| Crystal | System | Theory | Remark | Result |
|---|---|---|---|---|
| O vacancy with added N near the amorphous HfO2/amorphous SiO2 interface | d_int = 2.7 Å (in a-HfO2, from interface #1) | HSE06 | one site in one model; a metastable level; the defect moves or rebonds away from this site; includes a wider rearrangement of the stack; this method missed its lab check | transition level above valence band of amorphous HfO2 (+3/+2) 1.78 eV; transition level above valence band of amorphous HfO2 (+2/+1) 1.43 eV |
| O vacancy with added H near the amorphous HfO2/amorphous Al2O3 interface | d_int = 0.9 Å (in a-Al2O3, from interface #1) | HISS | one site in one model; a metastable level in HSE06; includes a wider rearrangement of the stack; the same calculation in HSE06 missed its lab check | transition level above valence band of amorphous HfO2 (0/-1) 4.67 eV |